## Pb2SiC in P3m1
PET-MAD-S 1.6 (machine-learned potential) results
formation enthalpy: 0.66 eV/atom

## TaNi2 in P6/mmm
GGA-PBEsol results
formation enthalpy: -0.19 eV/atom